DFT (PBEsol) gives Cd6OTe5 (P3m1) a ΔE$_f$ of -0.4 eV/atom.